First-principles data

According to DFT (r2SCAN), a near-interface V_Si for HfO2/SiO2 on Si0.75Ge0.25(001) with the in-plane lattice constant of Si (interface 4, lower (001) surface of Si0.75Ge0.25 adjoining SiO2: site 4.5 Å within Si0.75Ge0.25, bonded to 1 Ge + 3 Si) (remark: one site in one model; includes a wider rearrangement of the stack; not converged with the cell's size; the same calculation in HSE06 missed its lab check) has an effective Hubbard correlation energy U of the defect at charge 0 of 0.30 eV and an effective Hubbard correlation energy U of the defect at charge -1 of 0.41 eV.
According to TASK, an O vacancy near the interface of orthorhombic HfO2(100) on amorphous SiO2 (1.8 Å into the orthorhombic HfO2 from interface 2, at a site bonded to 3 Hf) (remark: one site in one model; not converged with the cell's size; the same calculation in HSE06 missed its lab check) has an effective Hubbard correlation energy U of the defect at charge +1 of 0.08 eV, an effective Hubbard correlation energy U of the defect at charge 0 of 1.18 eV and an effective Hubbard correlation energy U of the defect at charge -1 of -0.36 eV.
At the TASK level, a C vacancy near the interface of SiO2 on the (1-100) face of 4H-SiC (on the 4H-SiC side, 5.6 Å from interface 2, site with 4 Si nearest neighbors) (remark: one site in one model; the same calculation in HSE06 missed its lab check) shows an effective Hubbard correlation energy U of the defect at charge +1 of 0.10 eV, an effective Hubbard correlation energy U of the defect at charge 0 of 1.02 eV and an effective Hubbard correlation energy U of the defect at charge -1 of -0.13 eV.
According to hybrid DFT (HSE06), nitrogen vacancy near the Si3N4/Si(111) interface (1.2 Å from interface 1 in a-Si3N4, coordinated by 3 Si) (remark: one site in one model; the defect moves or rebonds away from this site; this method missed its lab check) has an effective Hubbard correlation energy U of the defect at charge 0 of -1.68 eV.
According to hybrid DFT (HSE06), H_i near the interfaces of ZrO2 with a SiO2 interlayer on Si(001) (amorphous SiO2 against the lower Si(001) face, interface 4, 0.3 Å into the SiO2, with 1 O bond(s) at charge +1 and 1 Si bond(s) at charge -1) (remark: one site in one model; its depth differs with its charge; this method missed its lab check) has an effective Hubbard correlation energy U of the defect at charge 0 of -1.62 eV.
At the HISS level, interstitial O near the interface of SiO2 on Si(111) (0.7 Å into the Si from interface 1, bonded to 2 Si at charge 0, bonded to 2 Si at charge -2) (remark: one site in one model; its rebonding leaves an atom further out short of a bond; the same calculation in HSE06 missed its lab check) shows an effective Hubbard correlation energy U of the defect at charge -1 of -2.31 eV.
At the hybrid DFT (HSE06) level, nitrogen on the oxygen site near the interface of a-Al2O3 on a-InGa3Zn2O8 (d = 2.5 Å from interface 1 into a-InGa3Zn2O8, first shell 2 Ga / 2 Zn) (remark: one site in one model; includes a wider rearrangement of the stack; not converged with the cell's size; an unsure charge correction; this method missed its lab check) shows an effective Hubbard correlation energy U of the defect at charge +4 of -0.42 eV, an effective Hubbard correlation energy U of the defect at charge +3 of -0.40 eV, an effective Hubbard correlation energy U of the defect at charge +2 of 0.49 eV and an effective Hubbard correlation energy U of the defect at charge +1 of -0.47 eV.
According to TASK, a near-interface Ga vacancy, SiO2 on the polar faces of GaN (1.2 Å deep in GaN from interface 2, the N-polar (000-1) face of GaN in contact with SiO2, 4-fold N coordinated) (remark: one site in one model; the defect moves or rebonds away from this site; not converged with the cell's size; an unsure charge correction; the same calculation in HSE06 missed its lab check) has an effective Hubbard correlation energy U of the defect at charge -2 of 0.24 eV.
At the TASK level, O_i point defect near the interface of a-HfO2 on a-In3GaZn2O8 (within amorphous In3GaZn2O8, 5.4 Å off interface 2, attached to 2 O in charge state q = +2, to 2 In and 1 Zn in charge state q = -2) (remark: one site in one model; includes a wider rearrangement of the stack; the defect moves or rebonds away from this site; not converged with the cell's size; its depth differs with its charge; the same calculation in HSE06 missed its lab check) shows an effective Hubbard correlation energy U of the defect at charge 0 of 0.69 eV and an effective Hubbard correlation energy U of the defect at charge -1 of 0.06 eV.
At the HISS level, a vacant Ge site near the interface between a SiO2 layer and the underlying Si0.5Ge0.5(001) held at the in-plane lattice constant of Si (9.0 Å from interface 2 on the Si0.5Ge0.5 side, at a site with 2 Ge and 2 Si nearest neighbours) (remark: one site in one model; a nearby site is lower; a lower state of another sort isn't counted; not converged with the cell's size; the same calculation in HSE06 missed its lab check) shows an effective Hubbard correlation energy U of the defect at charge 0 of 0.43 eV and an effective Hubbard correlation energy U of the defect at charge -1 of 0.30 eV.
According to TASK, O_i point defect near the interface of a-Al2O3 on a-InGaZnO4 (d = 6.0 Å from interface 2 into the a-InGaZnO4, bonded to 2 O (charge +2), bonded to 1 Ga, 3 In and 1 Zn (charge -2)) (remark: one site in one model; the defect moves or rebonds away from this site; not converged with the cell's size; the same calculation in HSE06 missed its lab check) has an effective Hubbard correlation energy U of the defect at charge 0 of 1.02 eV.
At the hybrid DFT (HSE06) level, a Ga vacancy near the interface of Al2SiO5 on GaN(0001) (1.5 Å into the GaN from interface 2, the N face, (000-1), of GaN against Al2SiO5, at a site bonded to 4 N) (remark: one site in one model; not converged with the cell's size; this method missed its lab check) shows an effective Hubbard correlation energy U of the defect at charge -2 of 0.94 eV.
According to r2SCAN+rVV10, a W vacancy near the interface of amorphous HfO2 on monolayer WSe2 (3.2 Å into the monolayer WSe2 from interface 1, at a site bonded to 6 Se) (remark: one site in one model; the carrier is trapped on other atoms nearby; the defect moves or rebonds away from this site; the same calculation in HSE06 missed its lab check) has an effective Hubbard correlation energy U of the defect at charge +1 of 0.25 eV, an effective Hubbard correlation energy U of the defect at charge 0 of -0.16 eV and an effective Hubbard correlation energy U of the defect at charge -1 of 0.40 eV.
At the DFT (r2SCAN) level, H_i near the interfaces of HfO2 with a SiO2 interlayer on Si(110) (0.1 Å into the Si from interface 1, the upper (110) face of Si against SiO2, bonded to 1 O at charge +1, bonded to 1 Si at charge -1) (remark: one site in one model; its rebonding leaves an atom further out short of a bond; its depth differs with its charge; the same calculation in HSE06 missed its lab check) shows an effective Hubbard correlation energy U of the defect at charge 0 of -0.01 eV.
According to hybrid DFT (HSE06), V_Ga near the interface of pseudomorphic Al0.25Ga0.75N on GaN(0001) (depth 1.6 Å in Al0.25Ga0.75N from interface 1, GaN Ga-face (0001) contacting Al0.25Ga0.75N, bonded to 4 N) (remark: one site in one model; this method missed its lab check) has an effective Hubbard correlation energy U of the defect at charge -1 of 0.35 eV and an effective Hubbard correlation energy U of the defect at charge -2 of 0.50 eV.
At the TASK level, a phosphorus vacancy near the interface of Al2O3 with the In-terminated (001) surface of InP (depth 2.0 Å into InP from interface 1 (top cation-terminated InP(001)/Al2O3 interface), bonded to 4 In) (remark: one site in one model; includes a wider rearrangement of the stack; a charge may be bound only by the small cell; the same calculation in HSE06 missed its lab check) shows an effective Hubbard correlation energy U of the defect at charge +1 of 1.62 eV.
According to TASK, an O vacancy near the interface of amorphous La2O3 on amorphous SiO2 (5.8 Å into the amorphous SiO2 from interface 2, at a site bonded to 2 Si) (remark: one site in one model; includes a wider rearrangement of the stack; not converged with the cell's size; an unsure charge correction; the same calculation in HSE06 missed its lab check) has an effective Hubbard correlation energy U of the defect at charge +1 of -3.61 eV.
At the DFT (r2SCAN) level, O_i point defect near the interface of a-HfO2 on a-InGa3Zn2O8 (within amorphous HfO2, 0.7 Å off interface 1, attached to 1 O in charge state q = +2, to 2 Hf and 2 Zn in charge state q = -2) (remark: one site in one model; includes a wider rearrangement of the stack; not converged with the cell's size; its depth differs with its charge; the same calculation in HSE06 missed its lab check) shows an effective Hubbard correlation energy U of the defect at charge 0 of 0.56 eV.
At the HISS level, V_O near the a-ZrO2/a-Al2O3 interface (d = 0.1 Å from interface 1 into a-Al2O3, first shell 2 Al / 1 Zr) (remark: one site in one model; includes a wider rearrangement of the stack; not converged with the cell's size; a lower structure may be missing; the same calculation in HSE06 missed its lab check) shows an effective Hubbard correlation energy U of the defect at charge +1 of -1.18 eV.
At the TASK level, a near-interface Ge vacancy, SiO2 on relaxed (001) Si0.25Ge0.75 (2.1 Å from interface 2 on the Si0.25Ge0.75 side, at a site with 2 Ge and 2 Si nearest neighbours) (remark: one site in one model; the carrier is trapped on other atoms nearby; not converged with the cell's size; the same calculation in HSE06 missed its lab check) shows an effective Hubbard correlation energy U of the defect at charge 0 of 0.38 eV and an effective Hubbard correlation energy U of the defect at charge -1 of 0.51 eV.
At the HISS level, oxygen vacancy near the Al2O3/Ge(001) interface (0.6 Å on the Al2O3 side of interface 2, the lower Ge(001)/Al2O3 interface, site bonded to 1 Al, 2 Ge) (remark: one site in one model; includes a wider rearrangement of the stack; not converged with the cell's size; the same calculation in HSE06 missed its lab check) shows an effective Hubbard correlation energy U of the defect at charge -1 of -1.42 eV.
According to DFT (r2SCAN), an O vacancy near the amorphous SiO2/β-Ga2O3(010) interface (2.4 Å into β-Ga2O3 from interface 1, site bonded to 4 Ga) (remark: one site in one model; the same calculation in HSE06 missed its lab check) has an effective Hubbard correlation energy U of the defect at charge +1 of -0.66 eV.
At the HISS level, nitrogen vacancy near the Si4O5N2/Si(001) interface (3.0 Å from interface 2 in a-Si4O5N2, coordinated by 3 Si) (remark: one site in one model; the defect moves or rebonds away from this site; its rebonding leaves an atom further out short of a bond; the same calculation in HSE06 missed its lab check) shows an effective Hubbard correlation energy U of the defect at charge 0 of 0.19 eV.
At the hybrid DFT (HSE06) level, an Al vacancy near the interface of SiO2 on polar Al0.25Ga0.75N surfaces (1.4 Å deep in Al0.25Ga0.75N from interface 2, the N-polar (000-1) face of Al0.25Ga0.75N in contact with SiO2, 4-fold N coordinated) (remark: one site in one model; the defect moves or rebonds away from this site; includes a wider rearrangement of the stack; this method missed its lab check) shows an effective Hubbard correlation energy U of the defect at charge 0 of 0.02 eV and an effective Hubbard correlation energy U of the defect at charge -1 of 0.22 eV.